Calculated properties

| crystal | symmetry | case | method | remark | result |
|---|---|---|---|---|---|
| Ge interstitial in a-Ru37Ta37N26 | - | largest interstitial voids as initial sites, relaxed, arithmetic mean over sites | RPBE on r2SCAN geometries | the same calculation in r2SCAN missed its lab check; a learned potential made the glass; other atoms move most in some hops; single hops understate the barrier to diffusion | lowest barrier for a single hop 0.95 eV; solution energy at the saddle point of the lowest-barrier hop, relative to bulk Ge 2.06 eV |
| amorphous Ga-Zn mixed oxide with a molar Ga-to-Zn ratio of 1:2 | - | O atom (of a hydroxyl; neighbours Zn at 2.04 Å (which has 4 O), Zn at 2.05 Å (4 O), Zn at 2.12 Å (4 O); H at 0.979 Å; 0.98 Å from the defect) at interstitial H (charge +1; as a hydroxyl; nearest metals Zn at 2.3 Å, Zn at 2.4 Å, Ga at 2.5 Å, Zn at 2.5 Å and Zn at 2.5 Å), 1 eV broadening applied, energy calibrant: measured ZnO peak | r2SCAN with a full core hole | such values missed their lab check; a learned potential made the glass | O K-edge absorption onset at a cross section of 0.25 Mb 533.70 eV; centre of gravity of the oxygen K-edge X-ray absorption spectrum over 528–548 eV 539.27 eV; location of the 1st of 2 maxima in the O K-edge absorption cross-section 536.6 eV; O K-edge XAS peak position (peak 2 of 2) 538.8 eV |
| GeO2 in non-crystalline form | - | one Ar atom, at one cell's bottleneck, in a ring of 7 Ge and 7 O atoms, centred 1.51 Å from the nearest atom of the undisturbed glass, closest contact Ar to O 2.69 Å | r2SCAN+rVV10 | not checked against measurements; a learned potential made the glass | permeation barrier (highest point on the lowest-barrier path through the glass, relative to the free gas) 1.61 eV; migration barrier from the lowest-energy site to the highest saddle point on the most favorable path through the glass 1.91 eV; ZPVE contribution to the permeation energy barrier 0.02 eV |
| pristine (-111) facet of m-HfO2 | - | Br atom (bonded to O of the surface) of reacted Br2 (split into Br (on Hf) and Br (on O)), surface coverage 0.76 nm⁻² | PBEsol ΔSCF on r2SCAN+rVV10 geometries | not checked against measurements; other products may be lower; less sure, as electrons probably drifted into a level that the hole pulls down | Br 3d5/2 BE shift (reference: Br attached to Br in Br2 vapor) -1.59 eV |
| SiH3Cl(a) → SiH3(a) + Cl(a) on Si-terminated NbSi2(10-12) predosed to a coverage of 5.2 I atoms/nm² | - | simulation cell of 1.53 nm² in the surface plane | optB88-vdW//rev-vdW-DF2 | the same calculation in rev-vdW-DF2 missed its lab check on clean surfaces' barriers; the layer rearranges into a higher form than its reference, and a lower one may exist; an adsorbed state may be short-lived; the saddle has no imaginary mode on a rigid slab; the surface itself rearranges | reverse Ea relative to isolated adsorbed products 1.21 eV |
| H atom transfer from adsorbed AlHI to the Al-terminated Ni2Al3(10-11) surface, leaving AlI* | - | - | r2SCAN+rVV10//rev-vdW-DF2 | the same calculation in rev-vdW-DF2 missed its lab check | transition-state energy relative to the adsorbed reactant 0.35 eV |
| a free-standing (10-11) film of 6 cation layers cut from hexagonal (P-3m1) La2O3 | - | indexed on a 3.9 × 3.9 × 6.1 Å cell, 2×1 cell, with 3 H2O taken up on each face per 55 Å² cell | one-shot HSE06 on r2SCAN+rVV10 orbitals and geometries | not checked against measurements; sensitive to the arrangement of H | IP − IP_bare (each from the bulk valence band edge and averaged over both faces) 3.01 eV |
| Ti at the Σ = 19 (331)[1-10] symmetric tilt boundary in face-centered cubic Al | - | substitutional (Al replaced), solute loading 2.88 atoms per nm² | LAK + Landauer transport | the same calculation in r2SCAN missed its lab check on pure metals' clean boundaries; may not be converged | ΔγGB (specific resistance change from the clean GB) 0.273 fΩ m²; specific resistance 0.655 fΩ m²; electron reflection coefficient R (mean) 46.9 %; ballistic Landauer conductance per unit area 0.7155 ×10¹⁵ S/m² |
| a-SiO2 (4.1 OH/nm²) | - | band of the Mo-Cl stretch of Cl bonded to Mo (one mode per cell) at the reacting site after the step O-H* + (O)2MoCl3* → (O)3MoCl2* + HCl (earlier: MoCl5 binds at O-H and loses Cl as HCl, then the grafted group loses Cl as HCl to another O-H), lateral cell size 1.5 nm² | PBEsol | one small patch, and a learned potential made the glass; the product may have lower forms | average interatomic distance in the bonds that stretch 2.233 Å |
| reaction Co(Me-amd)2* + O* → Co(Me-amd)* + CH3NC(CH3)(O)NCH3* on Co(0001) | - | Me-amd: N,N'-dimethylacetamidinate | r2SCAN+rVV10//rev-vdW-DF2 | the same calculation in rev-vdW-DF2 missed its lab check; its magnetic state may differ from rev-vdW-DF2's; the saddle has no imaginary mode on a rigid slab; the barrier may be too low, as DFT didn't follow the whole path; DFT didn't follow the whole path | E_act vs. separately adsorbed reactants 1.28 eV |
| OH⁻ attack on a SiF3-OSiH3 cluster representing SiO2 with Si–O bond rupture in aqueous medium | - | 4 extra explicit H2O, [etchant] = 1 M, associative pathway | ωB97M-V/SMD//B3LYP-D4 | this method missed its lab check | electronic energy of the pre-reaction complex with respect to the separated reactants -24.9 kJ/mol; Eel(INT1, adduct) − Eel(separated reactants) -157.7 kJ/mol; TS2 electronic energy referenced to the free reactants (Si-O bond-forming step) -122.2 kJ/mol; electronic energy ΔE of intermediate 2 (adduct) referenced to the free reactants -138.5 kJ/mol; electronic energy of the third transition state (2 hydrogen transfers) with respect to the isolated reactants -93.4 kJ/mol; electronic energy of the third intermediate (an adduct) with respect to the isolated reactants -99.2 kJ/mol |
| reaction Ru(C6H6)(chd)* → Ru(cyclo[CH2CHCHCHCHCH])(C6H6)* + H* on Al-terminated RuAl(100) precovered with 14.9 Al per nm² | - | 1.61 nm² cell, chd: 1,3-cyclohexadiene | harmonic transition-state theory on RPBE//rev-vdW-DF2 | the barrier may be too high, as the path starts above the reactants' lowest state; the layer is metastable; the barrier may be too low, as DFT didn't follow the whole path; may be too fast, as any rise to the separated fragments isn't counted | log10 of the reaction probability per gas-surface collision at 300 °C -14.9 |
| ruthenium | P6_3/mmc | solute element Mn at the (0001)-oriented free surface, Mn substituting for a mid-terrace surface Ru atom, one per 8.1 Å of step, close-packed A step (square microfacet), unreconstructed vicinal (01-19) surface, alternating A and B steps, mean terrace width 10.5 Å | PBEsol | converged only to about 0.04 eV | change in work function (Φ − Φ_clean) 0.00 eV |
| amorphous Ga-Zn mixed oxide with a molar Ga-to-Zn ratio of 1:1 | - | Ga atom (bonded to 5 O; 3.48 Å from the defect) at interstitial H (charge -1; as H on metal; nearest metals Ga at 1.5 Å, Zn at 2.8 Å, Zn at 2.9 Å, Ga at 3.1 Å and Ga at 3.2 Å) | HSE06 on r2SCAN geometries | such values missed their lab check; a learned potential made the glass; usually not the lowest form at this charge | nuclear quadrupole coupling constant C_Q of ⁷¹Ga -4.2 MHz |
| overall reaction WF6(g) + (3/2) N2H4(g) = W(s) + (3/2) N2(g) + 6 HF(g) | - | - | ωB97M(2) with measured sublimation enthalpies | the same calculation in ωB97M-V missed its lab check | heat of reaction at 298 K (ΔH) 0.80 eV |
| amorphous In-Ga-Zn oxide (In:Ga:Zn = 10:1:1) | - | In atom (bonded to 6 O; 3.91 Å from the defect) at an O vacancy with one H 2.5 Å away (charge -1; as H on metal; the missing O was bonded to 2 In and 1 Ga; the metals nearest to the vacant site are In at 1.4 Å, Ga at 1.6 Å, In at 2.2 Å, In at 3.2 Å and In at 3.5 Å) | r2SCAN | not checked against measurements; a learned potential made the glass; metals trap two of the electrons, and in HSE06 such forms are almost never as stable as charge +1; without the cell's charged background, about 0.2 eV higher per unit of positive charge; with the core hole its sign may differ | initial-state In 1s binding energy relative to the average for indium in the defect-free film 0.29 eV; initial-state contribution to the In 1s binding energy shift, referenced to the same atom with no defect present 0.13 eV |
| first transition state in the aqueous oxidation of the Si-Si bond of Si(OH)3-SiH2BH3⁻ (a cluster model of boron-doped silicon) by HO2⁻ | - | 3 further explicit waters, etchant at 1 mol/L, multistep oxidation; at this point: Si-O forms | B3LYP-D4/C-PCM | continuum solvation is poor at so high a charge | Si–Si_LG distance (LG: leaving group) 2.357 Å; abs(ν_imag) 151 cm-1; forming Si–O bond distance 2.335 Å; ∠(incoming group···central atom–leaving group) 79 degrees |
| wurtzite GaN | P63mc | interstitial Na, charge +1, no free-carrier scattering, averaged over directions | HSE06 (partly with r2SCAN force constants) + T-matrix and Boltzmann transport | the same calculation in r2SCAN missed its lab check on dopants that give free carriers; the defect's scattering is probably a little low | lattice thermal conductivity at room temperature for a defect concentration of 1 × 10¹⁷ cm⁻³ 238 W m⁻¹ K⁻¹; phonon thermal conductivity at room temperature and a defect density of 1 × 10¹⁸ cm⁻³ 235 W m⁻¹ K⁻¹; κph (T = 300 K, n_def = 1 × 10¹⁹ cm⁻³) 214 W m⁻¹ K⁻¹; phonon thermal conductivity at room temperature and a defect density of 1 × 10²⁰ cm⁻³ 147 W m⁻¹ K⁻¹; phonon thermal conductivity at room temperature and a defect density of 1 × 10²¹ cm⁻³ 73.5 W m⁻¹ K⁻¹ |
| a-InGaZnO (In:Ga:Zn = 1:3:6) | - | Zn atom (bonded to 4 O; 3.55 Å from the defect) at an O vacancy holding one H (charge +1; as H on metal; the missing O was bonded to 4 Zn; nearest metals Zn at 1.8 Å, Zn at 2.1 Å, Zn at 2.7 Å, Zn at 2.8 Å and Ga at 3.5 Å) | LAK on r2SCAN geometries | such values missed their lab check; a learned potential made the glass | ⁶⁷Zn NMR quadrupolar coupling parameter C_Q 17.6 MHz |
| gas-phase ligand-exchange reaction MoI4 + SiH(CH3)3 → MoHI3 + SiI(CH3)3 | - | - | CCSD(T)//ωB97X-D3(BJ) | not checked against measurements | ΔrH(298 K) 33.0 kJ/mol |
| a single Fe adatom at a B step (with a triangular microfacet) of Pd(111) | - | - | PBEsol | the adatom is metastable, as it's lower once it enters or rearranges the surface | E_step − E_terrace (adatom at the lower step edge) -0.906 eV |
| 1T-HfS2 | P-3m1 | interstitial Ni, in the growth that favours it most, with chemical potentials relative to the elements of 0 eV for Ni | r2SCAN+rVV10 with HSE06 band edges | a lower state may be missing; not checked against measurements | charge-state +2 formation energy (EF at the VB maximum) -1.87 eV; charge-state +1 formation energy (EF at the VB maximum) -0.80 eV; charge-state 0 formation energy (EF at the VB maximum) -0.07 eV; formation energy for EF in the middle of the band gap -0.07 eV |
| Al(C2H5)Cl2* dissociation to AlCl2* + C2H5* on NiAl(100)-Al | - | - | harmonic transition-state theory on RPBE//rev-vdW-DF2 | - | base-10 logarithm of the forward reaction rate constant in s⁻¹ at 200 °C 4.7; base-10 logarithm of the forward reaction rate constant in s⁻¹ at 300 °C 6.0; base-10 logarithm of the forward reaction rate constant in s⁻¹ at 400 °C 6.9; log10(k_rev/s⁻¹) at 300 °C, per site at unit coverages 5.7; log10 of the reaction probability per gas-surface collision at 300 °C 0.0 |
| HfSiO4 | I41/amd | Co on Hf's site, in its lowest form at each charge | HSE06 | the supercell may bias an open shell's anisotropy; not checked against measurements | biaxial strain coefficient of the formation energy ((001) plane, tensile strain positive) in charge state -2, Fermi energy at the valence-band maximum -6 meV/%; dE_f/dε for uniaxial stress ∥ [100] (ε > 0 in tension, q = -2, EF = E_VBM, min. over orientations) -10 meV/%; maximum strain derivative of the defect formation energy over orientations, uniaxial tension along [100], charge state -2, Fermi level at the VBM 4 meV/% |